DFT results

Crystal, Symmetry, Functional, Result
SrMg2Au2, "P4/mmm, No. 123", DFT-r2SCAN, absolute value of eQV_zz/h at the magnesium nucleus 6.49 MHz; highest zero-field quadrupole resonance frequency of the Mg nuclei 1.84 MHz
Sr2CaSi2, "Immm, No. 71", DFT-r2SCAN, absolute value of eQV_zz/h at the calcium nucleus 7.45 MHz; highest zero-field quadrupole resonance frequency of the Ca nuclei 1.59 MHz; electric field gradient (EFG) Vzz at silicon nuclei 3.49 ×10²¹ V/m²; EFG asymmetry (Si) 0.67
MoS2, "P-6m2, No. 187", r²SCAN+rVV10, absolute value of eQV_zz/h at the sulfur nucleus 9.52 MHz; highest zero-field quadrupole resonance frequency of the S nuclei 4.76 MHz
Ta2NbRh, "P4/mmm, No. 123", DFT-r2SCAN, absolute value of eQV_zz/h at the niobium nucleus 72.7 MHz; highest zero-field quadrupole resonance frequency of the Nb nuclei 12.1 MHz; electric field gradient (EFG) Vzz at rhodium nuclei -10.3 ×10²¹ V/m²; EFG asymmetry (Rh) 0.00
YAg2Al3, "P6/mmm, No. 191", DFT-r2SCAN, absolute value of eQV_zz/h at the aluminum nucleus 1.29 MHz; highest zero-field quadrupole resonance frequency of the Al nuclei 0.362 MHz
RbKH2Cl4, I422, DFT-r2SCAN, absolute value of eQV_zz/h at the potassium nucleus 0.388 MHz; highest zero-field quadrupole resonance frequency of the K nuclei 0.194 MHz; electric field gradient (EFG) Vzz at hydrogen nuclei 0.53 ×10²¹ V/m²; EFG asymmetry (H) 0.01; absolute value of eQV_zz/h at the hydrogen nucleus 0.037 MHz; highest zero-field quadrupole resonance frequency of the H nuclei 0.028 MHz
BiMnRuO6, "P4_2nm, No. 102", r²SCAN+U, absolute value of eQV_zz/h at the manganese nucleus 53.2 MHz; highest zero-field quadrupole resonance frequency of the Mn nuclei 15.2 MHz; electric field gradient (EFG) Vzz at ruthenium nuclei 10.9 ×10²¹ V/m²; EFG asymmetry (Ru) 0.41; absolute value of eQV_zz/h at the ruthenium nucleus 121 MHz; highest zero-field quadrupole resonance frequency of the Ru nuclei 35.2 MHz
SrMg2IrGa, P4/mmm, DFT-r2SCAN, absolute value of eQV_zz/h at the magnesium nucleus 23.2 MHz; highest zero-field quadrupole resonance frequency of the Mg nuclei 6.85 MHz; electric field gradient (EFG) Vzz at gallium nuclei -21.8 ×10²¹ V/m²; EFG asymmetry (Ga) 0.00; absolute value of eQV_zz/h at the gallium nucleus 90.1 MHz; highest zero-field quadrupole resonance frequency of the Ga nuclei 45.1 MHz
KCoZrS3, "P2_1/m, No. 11", DFT-r2SCAN, absolute value of eQV_zz/h at the cobalt nucleus 20.8 MHz; highest zero-field quadrupole resonance frequency of the Co nuclei 4.42 MHz; electric field gradient (EFG) Vzz at zirconium nuclei 1.43 ×10²¹ V/m²; EFG asymmetry (Zr) 0.72; absolute value of eQV_zz/h at the zirconium nucleus 6.07 MHz; highest zero-field quadrupole resonance frequency of the Zr nuclei 1.68 MHz
La2EuS4, "I-42d, No. 122", DFT-r2SCAN, absolute value of eQV_zz/h at the europium nucleus 142 MHz; highest zero-field quadrupole resonance frequency of the Eu nuclei 42.5 MHz; electric field gradient (EFG) Vzz at sulfur nuclei -1.32 ×10²¹ V/m²; EFG asymmetry (S) 0.94; absolute value of eQV_zz/h at the sulfur nucleus 2.22 MHz; highest zero-field quadrupole resonance frequency of the S nuclei 1.26 MHz
NiMn3O8, "R-3m, No. 166", r²SCAN+U+rVV10, absolute value of eQV_zz/h at the manganese nucleus 20.0 MHz; highest zero-field quadrupole resonance frequency of the Mn nuclei 6.00 MHz
Rb2MnPu2Se6, "C2/m, No. 12", r²SCAN+rVV10, absolute value of eQV_zz/h at the manganese nucleus 4.02 MHz; highest zero-field quadrupole resonance frequency of the Mn nuclei 1.08 MHz
MnInSn2Se4, "P2/m, No. 10", r²SCAN+rVV10, absolute value of eQV_zz/h at the indium nucleus 27.8 MHz; highest zero-field quadrupole resonance frequency of the In nuclei 4.55 MHz
EuAg5In, "Pnma, No. 62", DFT-r2SCAN, absolute value of eQV_zz/h at the indium nucleus 99.2 MHz; highest zero-field quadrupole resonance frequency of the In nuclei 16.2 MHz
ZrAuAl, Pnma, DFT-r2SCAN, absolute value of eQV_zz/h at the aluminum nucleus 6.67 MHz; highest zero-field quadrupole resonance frequency of the Al nuclei 2.00 MHz
Au8Zn2Sb, "C2/m, No. 12", DFT-r2SCAN, absolute value of eQV_zz/h at the antimony nucleus 77.1 MHz; highest zero-field quadrupole resonance frequency of the Sb nuclei 22.3 MHz